Relaxed structures from a DFT study of HNMe2 adsorbed on hydroxylated α-Al2O3(0001), with 5.1 terminal OH and 5.1 bridging OH per nm²

They can include metastable forms and reference structures, such as a clean host or a free molecule. Learned potentials proposed many of the starting structures, and made any amorphous part.

A slab (Al56C2H35NO98), relaxed in r2SCAN+rVV10 with the first 56 atoms held:
192
Lattice="12.5758 0 0 -6.2879 10.891 0 0 0 33" pbc="T T F"
H 12.078 0.426 5.001
H 7.579 1.984 5.002
H 3.086 3.545 5.004
H -1.402 5.098 5.001
H 6.686 6.653 5.001
H 2.189 8.203 5
H -2.3 9.76 5
O 7.993 1.371 5.608
O 3.509 2.935 5.607
O -0.982 4.489 5.608
O 7.103 6.043 5.608
O 2.608 7.595 5.608
O -1.886 9.149 5.608
O 6.199 10.703 5.608
H 1.772 1.181 7.071
H 9.855 2.739 7.071
H 5.361 4.297 7.069
H 0.868 5.855 7.068
H -3.622 7.409 7.069
H 4.464 8.963 7.069
H -0.028 10.52 7.068
Al 7.934 1.521 7.303
Al 3.443 3.078 7.303
Al -1.048 4.633 7.303
Al 7.036 6.189 7.303
Al 2.545 7.744 7.303
Al -1.947 9.3 7.302
Al 6.138 10.855 7.303
O 1.209 1.086 7.858
O 9.293 2.642 7.858
O 4.803 4.198 7.859
O 0.311 5.755 7.858
O -4.18 7.31 7.858
O 3.904 8.866 7.857
O -0.588 10.422 7.856
O 10.981 0.625 8.012
O 3.784 1.529 8.037
O 6.489 2.181 8.012
O -0.707 3.085 8.038
O 1.997 3.737 8.011
O 7.378 4.64 8.038
O -2.493 5.293 8.012
O 2.887 6.196 8.038
O 5.591 6.848 8.012
O -1.605 7.752 8.038
O 1.1 8.405 8.012
O 6.479 9.307 8.038
O -3.392 9.96 8.012
O 1.988 10.864 8.038
Al 5.336 1.127 8.858
Al 0.845 2.683 8.858
Al 8.929 4.239 8.858
Al 4.438 5.795 8.858
Al -0.054 7.351 8.858
Al -4.545 8.906 8.858
Al 3.539 10.462 8.858
Al 2.732 0.518 9.204
Al 10.817 2.079 9.202
Al 6.325 3.634 9.201
Al 1.83 5.189 9.201
Al -2.657 6.743 9.205
Al 5.429 8.299 9.204
Al 0.934 9.855 9.201
O 4.304 0.08 10.102
O 6.746 0.55 10.129
O 9.608 0.963 10.14
O -0.188 1.634 10.1
O 2.255 2.102 10.13
O 5.114 2.521 10.142
O 7.895 3.192 10.096
O 10.339 3.658 10.125
O 0.623 4.07 10.135
O 3.404 4.748 10.098
O 5.845 5.218 10.128
O 8.707 5.633 10.137
O -1.087 6.304 10.095
O 1.357 6.777 10.121
O 4.217 7.191 10.14
O 7 7.857 10.106
O -3.139 8.327 10.129
O -0.274 8.749 10.137
O 2.508 9.418 10.099
O 4.95 9.883 10.131
O -4.765 10.298 10.141
Al 8.071 1.563 10.947
Al 2.675 7.785 10.949
Al 12.563 0.003 10.95
Al 3.574 3.118 10.951
Al -0.915 4.672 10.962
Al 7.177 6.226 10.961
Al -1.813 9.332 10.959
Al 5.403 1.031 11.457
Al 0.907 2.591 11.46
Al 9.001 4.15 11.463
Al 4.508 5.704 11.456
Al 0.005 7.254 11.46
Al -4.467 8.792 11.476
Al 3.607 10.37 11.46
O 8.358 0.078 12.282
O 11.216 0.488 12.295
O 1.087 0.959 12.321
O 3.871 1.631 12.288
O 6.725 2.049 12.286
O 9.174 2.514 12.312
O -0.621 3.188 12.287
O 2.239 3.596 12.288
O 4.678 4.071 12.32
O 7.449 4.747 12.259
O -2.265 5.141 12.283
O 0.206 5.61 12.271
O 2.972 6.3 12.27
O 5.826 6.715 12.294
O -1.527 7.87 12.267
O 1.335 8.271 12.286
O 3.779 8.741 12.325
O 6.562 9.404 12.284
O -3.157 9.829 12.295
O -0.71 10.303 12.329
O 8.288 7.171 12.351
Al 2.655 0.516 13.215
Al 10.746 2.091 13.216
Al 6.259 3.643 13.193
Al 1.749 5.19 13.19
Al 5.349 8.293 13.218
Al 0.856 9.854 13.215
Al -2.684 6.703 13.314
Al 8.134 1.495 13.539
Al 2.735 7.69 13.547
Al 6.336 10.799 13.545
Al 3.649 3.027 13.553
Al -0.858 4.632 13.572
Al 7.246 6.129 13.557
Al -1.744 9.235 13.553
O 6.998 0.432 14.417
O 9.674 1.083 14.396
O 2.5 1.975 14.421
O 5.21 2.63 14.398
O -1.973 3.512 14.436
O 0.711 4.184 14.382
O 6.067 5.087 14.409
O 8.737 5.684 14.424
O -1.239 6.193 14.434
O 1.59 6.635 14.393
O 4.288 7.298 14.391
O -2.904 8.212 14.431
O -0.191 8.848 14.398
O 5.18 9.757 14.42
O -4.693 10.408 14.392
O -0.314 1.498 14.543
O 7.789 3.121 14.52
O 3.276 4.62 14.553
O 6.861 7.736 14.566
O 2.373 9.283 14.563
O -2.113 10.845 14.56
Al 0.064 7.22 15.045
Al 5.533 1.064 15.1
Al 1.034 2.627 15.088
Al 4.618 5.743 15.104
Al -4.356 8.855 15.116
Al 3.719 10.41 15.092
H 7.107 3.049 15.205
H 11.72 1.375 15.338
Al 9.239 4.211 15.256
H 2.66 4.562 15.3
H 6.298 7.639 15.35
H 1.764 9.169 15.311
H -2.684 10.745 15.338
H -1.978 5.96 15.78
H 8.801 2.086 16.496
O -2.45 5.419 16.507
O 5.492 1.182 16.814
O 0.882 2.707 16.799
O 4.541 5.875 16.812
O 0.054 7.209 16.777
O -4.422 8.969 16.824
O 3.637 10.644 16.796
N 8.956 3.016 16.895
H 6.855 3.327 17.12
H -1.722 5.152 17.081
H -1.522 2.786 17.199
H 0.803 6.826 17.234
H 5.782 0.451 17.359
H 1.33 2.073 17.359
H 4.786 5.168 17.406
H -3.904 8.372 17.364
H 4.022 10.015 17.407
C 7.771 3.384 17.708
C 10.135 2.857 17.783
H 7.908 4.401 18.076
H 10.026 1.95 18.377
H 10.195 3.714 18.453
H 7.654 2.701 18.552

A slab (Al56C2H35NO98), relaxed in r2SCAN+rVV10 with the first 56 atoms held:
192
Lattice="12.5758 0 0 -6.2879 10.891 0 0 0 33" pbc="T T F"
H 12.078 0.426 5.001
H 7.579 1.984 5.002
H 3.086 3.545 5.004
H -1.402 5.098 5.001
H 6.686 6.653 5.001
H 2.189 8.203 5
H -2.3 9.76 5
O 7.993 1.371 5.608
O 3.509 2.935 5.607
O -0.982 4.489 5.608
O 7.103 6.043 5.608
O 2.608 7.595 5.608
O -1.886 9.149 5.608
O 6.199 10.703 5.608
H 1.772 1.181 7.071
H 9.855 2.739 7.071
H 5.361 4.297 7.069
H 0.868 5.855 7.068
H -3.622 7.409 7.069
H 4.464 8.963 7.069
H -0.028 10.52 7.068
Al 7.934 1.521 7.303
Al 3.443 3.078 7.303
Al -1.048 4.633 7.303
Al 7.036 6.189 7.303
Al 2.545 7.744 7.303
Al -1.947 9.3 7.302
Al 6.138 10.855 7.303
O 1.209 1.086 7.858
O 9.293 2.642 7.858
O 4.803 4.198 7.859
O 0.311 5.755 7.858
O -4.18 7.31 7.858
O 3.904 8.866 7.857
O -0.588 10.422 7.856
O 10.981 0.625 8.012
O 3.784 1.529 8.037
O 6.489 2.181 8.012
O -0.707 3.085 8.038
O 1.997 3.737 8.011
O 7.378 4.64 8.038
O -2.493 5.293 8.012
O 2.887 6.196 8.038
O 5.591 6.848 8.012
O -1.605 7.752 8.038
O 1.1 8.405 8.012
O 6.479 9.307 8.038
O -3.392 9.96 8.012
O 1.988 10.864 8.038
Al 5.336 1.127 8.858
Al 0.845 2.683 8.858
Al 8.929 4.239 8.858
Al 4.438 5.795 8.858
Al -0.054 7.351 8.858
Al -4.545 8.906 8.858
Al 3.539 10.462 8.858
Al 2.732 0.519 9.204
Al 10.817 2.079 9.202
Al 6.325 3.634 9.2
Al 1.83 5.19 9.2
Al -2.656 6.743 9.205
Al 5.429 8.298 9.205
Al 0.934 9.855 9.201
O 4.303 0.08 10.102
O 6.745 0.549 10.126
O 9.608 0.962 10.139
O -0.188 1.633 10.1
O 2.255 2.102 10.13
O 5.113 2.52 10.141
O 7.896 3.192 10.095
O 10.34 3.659 10.125
O 0.624 4.069 10.136
O 3.403 4.749 10.098
O 5.845 5.218 10.128
O 8.709 5.633 10.137
O -1.087 6.304 10.097
O 1.357 6.777 10.122
O 4.217 7.19 10.141
O 7.001 7.856 10.107
O -3.138 8.328 10.131
O -0.274 8.748 10.138
O 2.508 9.417 10.1
O 4.95 9.881 10.13
O -4.765 10.298 10.142
Al 12.563 0.001 10.949
Al 8.07 1.563 10.945
Al 3.573 3.119 10.95
Al -0.913 4.673 10.963
Al 7.177 6.225 10.961
Al 2.675 7.785 10.951
Al -1.812 9.333 10.959
Al 5.401 1.032 11.456
Al 0.907 2.59 11.46
Al 9.004 4.149 11.462
Al 4.508 5.705 11.455
Al 0.006 7.254 11.461
Al -4.465 8.79 11.477
Al 3.606 10.368 11.46
O 8.358 0.076 12.28
O 11.217 0.485 12.291
O 1.088 0.958 12.323
O 3.868 1.63 12.287
O 6.725 2.048 12.28
O 9.175 2.512 12.308
O -0.621 3.187 12.287
O 2.238 3.596 12.29
O 4.677 4.072 12.315
O 7.453 4.749 12.257
O -2.264 5.141 12.288
O 0.207 5.608 12.272
O 2.972 6.3 12.272
O 5.828 6.714 12.293
O -1.526 7.87 12.271
O 1.336 8.272 12.288
O 3.779 8.739 12.326
O 6.565 9.402 12.284
O -3.156 9.829 12.299
O -0.71 10.305 12.326
O 8.293 7.17 12.356
Al 2.656 0.518 13.218
Al 10.745 2.086 13.214
Al 6.259 3.642 13.185
Al 1.748 5.191 13.193
Al 5.349 8.29 13.217
Al 0.857 9.858 13.216
Al -2.679 6.704 13.322
Al 8.135 1.494 13.537
Al 3.646 3.029 13.55
Al 6.337 10.796 13.542
Al -0.857 4.625 13.572
Al 7.252 6.125 13.558
Al 2.735 7.689 13.552
Al -1.743 9.24 13.551
O 6.999 0.434 14.416
O 9.674 1.079 14.389
O 2.5 1.978 14.43
O 5.207 2.631 14.384
O -1.978 3.507 14.435
O 0.711 4.18 14.387
O 6.073 5.084 14.401
O 8.742 5.688 14.439
O -1.227 6.189 14.439
O 1.587 6.634 14.395
O 4.287 7.292 14.397
O -2.898 8.216 14.44
O -0.189 8.856 14.39
O 5.182 9.751 14.415
O -4.691 10.409 14.395
O -0.319 1.492 14.535
O 7.785 3.12 14.505
O 3.276 4.622 14.553
O 6.863 7.731 14.563
O 2.378 9.283 14.573
O -2.105 10.849 14.567
Al 0.068 7.234 15.044
Al 5.543 1.074 15.103
Al 1.023 2.62 15.09
Al 4.63 5.733 15.102
Al -4.359 8.853 15.113
Al 3.727 10.413 15.094
H 7.105 3.05 15.192
H 11.716 1.374 15.332
Al 9.235 4.205 15.259
H 2.658 4.554 15.298
H 6.301 7.628 15.347
H 1.775 9.164 15.325
H -2.672 10.729 15.345
H -1.912 5.908 15.77
O -2.376 5.362 16.507
H 8.565 2.165 16.565
O 5.617 1.124 16.819
O 0.831 2.677 16.798
O 4.723 5.693 16.816
O 0.139 7.227 16.771
O -4.448 8.973 16.823
O 3.7 10.645 16.797
N 8.824 3.088 16.918
H 6.81 3.809 17.024
H -1.634 5.024 17.024
H 5.045 1.711 17.313
H 10.868 2.621 17.278
H -0.311 7.907 17.271
H 1.194 1.996 17.364
H 4.101 6.16 17.373
H -4.01 8.328 17.378
H 4.133 10.039 17.398
C 7.671 3.642 17.674
C 9.96 2.837 17.84
H 7.969 4.603 18.089
H 9.734 1.984 18.481
H 7.375 2.965 18.476
H 10.115 3.717 18.462

A slab (Al56C2H35NO98), relaxed in r2SCAN+rVV10 with the first 56 atoms held:
192
Lattice="12.5758 0 0 -6.2879 10.891 0 0 0 33" pbc="T T F"
H 12.078 0.426 5.001
H 7.579 1.984 5.002
H 3.086 3.545 5.004
H -1.402 5.098 5.001
H 6.686 6.653 5.001
H 2.189 8.203 5
H -2.3 9.76 5
O 7.993 1.371 5.608
O 3.509 2.935 5.607
O -0.982 4.489 5.608
O 7.103 6.043 5.608
O 2.608 7.595 5.608
O -1.886 9.149 5.608
O 6.199 10.703 5.608
H 1.772 1.181 7.071
H 9.855 2.739 7.071
H 5.361 4.297 7.069
H 0.868 5.855 7.068
H -3.622 7.409 7.069
H 4.464 8.963 7.069
H -0.028 10.52 7.068
Al 7.934 1.521 7.303
Al 3.443 3.078 7.303
Al -1.048 4.633 7.303
Al 7.036 6.189 7.303
Al 2.545 7.744 7.303
Al -1.947 9.3 7.302
Al 6.138 10.855 7.303
O 1.209 1.086 7.858
O 9.293 2.642 7.858
O 4.803 4.198 7.859
O 0.311 5.755 7.858
O -4.18 7.31 7.858
O 3.904 8.866 7.857
O -0.588 10.422 7.856
O 10.981 0.625 8.012
O 3.784 1.529 8.037
O 6.489 2.181 8.012
O -0.707 3.085 8.038
O 1.997 3.737 8.011
O 7.378 4.64 8.038
O -2.493 5.293 8.012
O 2.887 6.196 8.038
O 5.591 6.848 8.012
O -1.605 7.752 8.038
O 1.1 8.405 8.012
O 6.479 9.307 8.038
O -3.392 9.96 8.012
O 1.988 10.864 8.038
Al 5.336 1.127 8.858
Al 0.845 2.683 8.858
Al 8.929 4.239 8.858
Al 4.438 5.795 8.858
Al -0.054 7.351 8.858
Al -4.545 8.906 8.858
Al 3.539 10.462 8.858
Al 2.732 0.518 9.204
Al 10.817 2.079 9.202
Al 6.325 3.634 9.201
Al 1.83 5.189 9.201
Al -2.657 6.743 9.205
Al 5.429 8.299 9.204
Al 0.934 9.855 9.201
O 4.305 0.08 10.102
O 6.746 0.55 10.129
O 9.608 0.963 10.141
O -0.188 1.634 10.1
O 2.255 2.102 10.13
O 5.114 2.52 10.142
O 7.896 3.191 10.097
O 10.339 3.658 10.125
O 0.624 4.07 10.135
O 3.404 4.748 10.098
O 5.845 5.218 10.128
O 8.707 5.633 10.137
O -1.087 6.304 10.095
O 1.357 6.777 10.121
O 4.217 7.19 10.14
O 7 7.857 10.106
O -3.139 8.327 10.129
O -0.274 8.748 10.137
O 2.508 9.418 10.1
O 4.95 9.883 10.131
O -4.765 10.298 10.141
Al 8.071 1.563 10.947
Al 2.675 7.785 10.949
Al 12.563 0.003 10.95
Al 3.574 3.118 10.951
Al -0.915 4.672 10.962
Al 7.177 6.226 10.961
Al -1.813 9.332 10.959
Al 5.403 1.031 11.457
Al 0.907 2.591 11.46
Al 9.001 4.15 11.463
Al 4.508 5.704 11.456
Al 0.005 7.254 11.46
Al -4.467 8.792 11.476
Al 3.607 10.37 11.461
O 8.358 0.078 12.283
O 11.216 0.489 12.296
O 1.087 0.958 12.321
O 3.872 1.631 12.287
O 6.725 2.049 12.287
O 9.174 2.514 12.314
O -0.621 3.188 12.287
O 2.239 3.596 12.288
O 4.678 4.07 12.32
O 7.449 4.747 12.259
O -2.264 5.141 12.282
O 0.207 5.61 12.27
O 2.972 6.3 12.27
O 5.826 6.714 12.293
O -1.526 7.87 12.267
O 1.335 8.271 12.286
O 3.779 8.741 12.325
O 6.562 9.404 12.284
O -3.157 9.828 12.294
O -0.709 10.303 12.329
O 8.288 7.17 12.35
Al 2.656 0.515 13.214
Al 10.746 2.091 13.217
Al 6.259 3.643 13.193
Al 1.75 5.19 13.19
Al 5.349 8.293 13.218
Al 0.856 9.854 13.216
Al -2.684 6.702 13.313
Al 8.133 1.495 13.541
Al 2.735 7.689 13.547
Al 6.337 10.799 13.545
Al 3.65 3.027 13.553
Al -0.858 4.632 13.572
Al 7.246 6.128 13.557
Al -1.744 9.234 13.552
O 6.998 0.432 14.418
O 9.674 1.083 14.397
O 2.502 1.974 14.419
O 5.211 2.63 14.398
O -1.972 3.513 14.435
O 0.712 4.184 14.382
O 6.068 5.087 14.408
O 8.738 5.683 14.422
O -1.24 6.193 14.433
O 1.589 6.635 14.393
O 4.288 7.297 14.391
O -2.904 8.211 14.43
O -0.191 8.847 14.398
O 5.181 9.756 14.42
O -4.693 10.407 14.392
O -0.312 1.497 14.545
O 7.79 3.121 14.525
O 3.277 4.619 14.553
O 6.861 7.735 14.565
O 2.373 9.283 14.564
O -2.114 10.843 14.556
Al 0.063 7.218 15.045
Al 5.531 1.063 15.099
Al 1.036 2.628 15.087
Al 4.619 5.743 15.104
Al -4.356 8.854 15.115
Al 3.72 10.409 15.092
H 7.108 3.051 15.209
H 11.724 1.372 15.34
Al 9.24 4.211 15.257
H 2.663 4.559 15.302
H 6.299 7.637 15.35
H 1.763 9.17 15.31
H -2.684 10.745 15.336
H -1.988 5.969 15.782
H 8.859 2.07 16.476
O -2.46 5.428 16.508
O 5.471 1.171 16.813
O 0.896 2.712 16.798
O 4.545 5.875 16.812
O 0.05 7.203 16.777
O -4.424 8.966 16.824
O 3.64 10.645 16.795
N 8.99 2.998 16.889
H 6.88 3.224 17.143
H -1.734 5.172 17.089
H -1.48 2.817 17.178
H 0.8 6.822 17.234
H 5.757 0.438 17.358
H 1.347 2.078 17.357
H 4.799 5.17 17.404
H -3.91 8.366 17.364
H 4.024 10.016 17.407
C 7.802 3.316 17.718
C 10.179 2.859 17.767
H 7.904 4.335 18.092
H 10.095 1.943 18.352
H 10.222 3.71 18.447
H 7.724 2.625 18.56

A slab (Al56C2H35NO98), relaxed in r2SCAN+rVV10 with the first 56 atoms held:
192
Lattice="12.5758 0 0 -6.2879 10.891 0 0 0 33" pbc="T T F"
H 12.078 0.426 5.001
H 7.579 1.984 5.002
H 3.086 3.545 5.004
H -1.402 5.098 5.001
H 6.686 6.653 5.001
H 2.189 8.203 5
H -2.3 9.76 5
O 7.993 1.371 5.608
O 3.509 2.935 5.607
O -0.982 4.489 5.608
O 7.103 6.043 5.608
O 2.608 7.595 5.608
O -1.886 9.149 5.608
O 6.199 10.703 5.608
H 1.772 1.181 7.071
H 9.855 2.739 7.071
H 5.361 4.297 7.069
H 0.868 5.855 7.068
H -3.622 7.409 7.069
H 4.464 8.963 7.069
H -0.028 10.52 7.068
Al 7.934 1.521 7.303
Al 3.443 3.078 7.303
Al -1.048 4.633 7.303
Al 7.036 6.189 7.303
Al 2.545 7.744 7.303
Al -1.947 9.3 7.302
Al 6.138 10.855 7.303
O 1.209 1.086 7.858
O 9.293 2.642 7.858
O 4.803 4.198 7.859
O 0.311 5.755 7.858
O -4.18 7.31 7.858
O 3.904 8.866 7.857
O -0.588 10.422 7.856
O 10.981 0.625 8.012
O 3.784 1.529 8.037
O 6.489 2.181 8.012
O -0.707 3.085 8.038
O 1.997 3.737 8.011
O 7.378 4.64 8.038
O -2.493 5.293 8.012
O 2.887 6.196 8.038
O 5.591 6.848 8.012
O -1.605 7.752 8.038
O 1.1 8.405 8.012
O 6.479 9.307 8.038
O -3.392 9.96 8.012
O 1.988 10.864 8.038
Al 5.336 1.127 8.858
Al 0.845 2.683 8.858
Al 8.929 4.239 8.858
Al 4.438 5.795 8.858
Al -0.054 7.351 8.858
Al -4.545 8.906 8.858
Al 3.539 10.462 8.858
Al 2.732 0.519 9.204
Al 10.817 2.079 9.202
Al 6.325 3.634 9.2
Al 1.83 5.189 9.201
Al -2.657 6.744 9.205
Al 5.429 8.298 9.205
Al 0.934 9.855 9.2
O 4.303 0.08 10.103
O 6.745 0.549 10.126
O 9.608 0.962 10.138
O -0.188 1.634 10.1
O 2.255 2.103 10.131
O 5.112 2.521 10.142
O 7.896 3.192 10.095
O 10.34 3.659 10.125
O 0.624 4.07 10.136
O 3.404 4.748 10.098
O 5.845 5.218 10.128
O 8.709 5.633 10.137
O -1.087 6.305 10.096
O 1.356 6.776 10.121
O 4.217 7.19 10.14
O 7.001 7.857 10.107
O -3.138 8.328 10.131
O -0.274 8.748 10.138
O 2.508 9.417 10.098
O 4.95 9.882 10.131
O -4.765 10.298 10.142
Al 8.071 1.563 10.944
Al 2.674 7.784 10.949
Al 12.563 0.002 10.95
Al 3.574 3.119 10.954
Al -0.914 4.673 10.962
Al 7.177 6.225 10.961
Al -1.813 9.334 10.959
Al 5.401 1.033 11.456
Al 0.908 2.591 11.461
Al 9.003 4.149 11.462
Al 4.508 5.704 11.457
Al 0.004 7.254 11.46
Al -4.466 8.791 11.478
Al 3.607 10.368 11.459
O 8.358 0.076 12.277
O 11.217 0.485 12.292
O 1.087 0.958 12.323
O 3.869 1.632 12.29
O 6.725 2.049 12.28
O 9.175 2.511 12.307
O -0.622 3.187 12.286
O 2.239 3.597 12.292
O 4.677 4.071 12.319
O 7.454 4.749 12.257
O -2.265 5.142 12.288
O 0.206 5.609 12.271
O 2.971 6.299 12.271
O 5.828 6.714 12.292
O -1.527 7.87 12.271
O 1.335 8.271 12.286
O 3.779 8.739 12.324
O 6.564 9.403 12.287
O -3.158 9.829 12.299
O -0.712 10.305 12.325
O 8.292 7.171 12.356
Al 2.655 0.52 13.217
Al 10.745 2.086 13.215
Al 6.26 3.642 13.188
Al 1.748 5.19 13.194
Al 5.348 8.29 13.219
Al 0.857 9.857 13.212
Al -2.681 6.705 13.322
Al 8.135 1.494 13.534
Al 2.735 7.688 13.547
Al 6.336 10.797 13.545
Al 3.649 3.03 13.559
Al -0.859 4.625 13.57
Al 7.251 6.126 13.557
Al -1.748 9.242 13.551
O 7 0.431 14.408
O 9.672 1.08 14.39
O 2.497 1.98 14.429
O 5.211 2.628 14.394
O -1.98 3.507 14.434
O 0.71 4.181 14.383
O 6.073 5.083 14.399
O 8.741 5.69 14.441
O -1.229 6.189 14.439
O 1.587 6.636 14.395
O 4.285 7.292 14.39
O -2.9 8.216 14.441
O -0.194 8.857 14.391
O 5.18 9.754 14.421
O -4.692 10.409 14.397
O -0.32 1.496 14.534
O 7.785 3.12 14.503
O 3.281 4.623 14.565
O 6.86 7.73 14.562
O 2.375 9.28 14.563
O -2.11 10.852 14.564
Al 0.069 7.234 15.04
Al 5.544 1.068 15.102
Al 1.024 2.624 15.092
Al 4.635 5.739 15.107
Al -4.362 8.852 15.114
Al 3.719 10.412 15.092
H 7.101 3.058 15.188
H 11.72 1.381 15.334
Al 9.231 4.206 15.258
H 2.663 4.551 15.31
H 1.782 9.15 15.321
H -2.689 10.758 15.337
H 6.306 7.621 15.352
H -1.897 5.89 15.756
O -2.361 5.352 16.503
H 8.574 2.167 16.554
O 5.553 1.168 16.817
O 0.809 2.682 16.796
O 4.768 5.755 16.816
O 0.163 7.238 16.767
O -4.455 8.959 16.824
O 3.633 10.623 16.799
N 8.811 3.093 16.917
H 6.764 3.735 17.002
H -1.617 4.987 17
H 5.927 0.46 17.341
H 10.852 2.64 17.313
H -0.435 7.78 17.279
H 1.283 2.095 17.384
H 4.139 6.204 17.379
H -4.064 8.283 17.377
H 4.087 10.037 17.404
C 7.633 3.625 17.653
C 9.933 2.855 17.859
H 7.893 4.608 18.044
H 9.702 2.007 18.503
H 7.354 2.961 18.472
H 10.072 3.742 18.477

A slab (Al56C2H35NO98), relaxed in r2SCAN+rVV10 with the first 56 atoms held:
192
Lattice="12.5758 0 0 -6.2879 10.891 0 0 0 33" pbc="T T F"
H 12.078 0.426 5.001
H 7.579 1.984 5.002
H 3.086 3.545 5.004
H -1.402 5.098 5.001
H 6.686 6.653 5.001
H 2.189 8.203 5
H -2.3 9.76 5
O 7.993 1.371 5.608
O 3.509 2.935 5.607
O -0.982 4.489 5.608
O 7.103 6.043 5.608
O 2.608 7.595 5.608
O -1.886 9.149 5.608
O 6.199 10.703 5.608
H 1.772 1.181 7.071
H 9.855 2.739 7.071
H 5.361 4.297 7.069
H 0.868 5.855 7.068
H -3.622 7.409 7.069
H 4.464 8.963 7.069
H -0.028 10.52 7.068
Al 7.934 1.521 7.303
Al 3.443 3.078 7.303
Al -1.048 4.633 7.303
Al 7.036 6.189 7.303
Al 2.545 7.744 7.303
Al -1.947 9.3 7.302
Al 6.138 10.855 7.303
O 1.209 1.086 7.858
O 9.293 2.642 7.858
O 4.803 4.198 7.859
O 0.311 5.755 7.858
O -4.18 7.31 7.858
O 3.904 8.866 7.857
O -0.588 10.422 7.856
O 10.981 0.625 8.012
O 3.784 1.529 8.037
O 6.489 2.181 8.012
O -0.707 3.085 8.038
O 1.997 3.737 8.011
O 7.378 4.64 8.038
O -2.493 5.293 8.012
O 2.887 6.196 8.038
O 5.591 6.848 8.012
O -1.605 7.752 8.038
O 1.1 8.405 8.012
O 6.479 9.307 8.038
O -3.392 9.96 8.012
O 1.988 10.864 8.038
Al 5.336 1.127 8.858
Al 0.845 2.683 8.858
Al 8.929 4.239 8.858
Al 4.438 5.795 8.858
Al -0.054 7.351 8.858
Al -4.545 8.906 8.858
Al 3.539 10.462 8.858
Al 2.732 0.52 9.203
Al 10.817 2.076 9.203
Al 6.325 3.632 9.202
Al 1.834 5.189 9.202
Al -2.658 6.744 9.202
Al 5.427 8.3 9.203
Al 0.935 9.856 9.203
O 4.305 0.079 10.098
O 6.746 0.547 10.129
O 9.607 0.964 10.141
O -0.187 1.635 10.098
O 2.254 2.104 10.127
O 5.116 2.52 10.139
O 7.898 3.191 10.098
O 10.339 3.659 10.128
O 0.624 4.076 10.139
O 3.406 4.747 10.097
O 5.847 5.216 10.127
O 8.709 5.632 10.14
O -1.085 6.303 10.098
O 1.356 6.773 10.129
O 4.217 7.188 10.14
O 6.999 7.859 10.098
O -3.135 8.327 10.129
O -0.274 8.743 10.141
O 2.507 9.415 10.099
O 4.949 9.883 10.129
O -4.765 10.299 10.14
Al 12.561 0.004 10.954
Al 8.069 1.56 10.956
Al 3.578 3.116 10.953
Al -0.914 4.672 10.952
Al 7.171 6.228 10.953
Al 2.679 7.784 10.955
Al -1.812 9.34 10.956
Al 5.405 1.031 11.463
Al 0.915 2.585 11.462
Al 8.998 4.142 11.461
Al 4.506 5.699 11.46
Al 0.016 7.255 11.462
Al -4.475 8.81 11.461
Al 3.608 10.367 11.463
O 8.358 0.071 12.279
O 11.22 0.488 12.29
O 1.088 0.955 12.321
O 3.865 1.627 12.271
O 6.731 2.044 12.285
O 9.17 2.512 12.321
O -0.625 3.18 12.275
O 2.237 3.6 12.287
O 4.678 4.07 12.315
O 7.46 4.738 12.275
O -2.254 5.154 12.286
O 0.189 5.624 12.319
O 2.968 6.295 12.276
O 5.83 6.712 12.287
O 8.273 7.18 12.319
O -1.521 7.85 12.28
O 1.338 8.269 12.293
O 3.781 8.736 12.321
O 6.562 9.406 12.276
O -3.152 9.821 12.289
O -0.71 10.289 12.32
Al 2.662 0.513 13.223
Al 10.74 2.07 13.22
Al 6.249 3.626 13.215
Al 1.761 5.18 13.218
Al -2.732 6.738 13.219
Al 5.353 8.294 13.218
Al 0.859 9.855 13.224
Al -0.846 4.574 13.548
Al 8.133 1.466 13.558
Al 3.65 3.019 13.551
Al 7.239 6.132 13.551
Al 2.749 7.69 13.554
Al -1.742 9.247 13.558
Al -6.232 10.801 13.553
O 6.978 0.416 14.41
O 9.686 1.06 14.383
O 2.494 1.97 14.403
O 5.201 2.616 14.364
O -1.998 3.523 14.405
O 0.703 4.172 14.379
O 6.087 5.082 14.404
O 8.788 5.727 14.378
O 1.598 6.635 14.406
O 4.298 7.283 14.382
O -2.894 8.192 14.41
O -0.192 8.837 14.391
O 5.19 9.747 14.403
O -4.685 10.394 14.384
O -0.311 1.503 14.567
O 7.773 3.06 14.571
O 3.28 4.614 14.559
O -1.217 6.167 14.553
O 6.874 7.727 14.56
O 2.385 9.287 14.569
O -2.11 10.841 14.553
Al 5.534 1.079 15.142
Al 1.05 2.626 15.114
Al 9.133 4.182 15.117
Al 4.639 5.734 15.114
Al 0.145 7.28 15.106
Al -4.342 8.847 15.117
Al 3.748 10.405 15.117
H 6.319 7.623 15.35
H 11.712 1.396 15.358
H 7.209 2.955 15.355
H 2.731 4.504 15.354
H -1.762 6.058 15.35
H 1.815 9.195 15.35
H -2.652 10.748 15.354
O 5.409 1.254 16.808
O 1.002 2.774 16.812
O 9.104 4.348 16.813
O 4.575 5.869 16.812
O 0.067 7.359 16.81
O -4.414 8.97 16.817
O 3.733 10.546 16.817
H 1.464 2.174 17.396
H 9.526 3.727 17.405
H 4.984 5.233 17.397
H 0.485 6.703 17.369
H -4.013 8.326 17.4
H 4.199 9.931 17.382
H 5.664 0.662 17.562
H 1.063 9.298 18.099
H -1.336 8.923 18.194
H 1.758 10.735 18.855
C 0.994 9.965 18.959
H -2.37 10.091 19.038
N -0.332 10.576 18.965
C -1.403 9.587 19.057
H 5.886 0.333 19.741
H 1.196 9.371 19.861
H -1.339 8.969 19.964
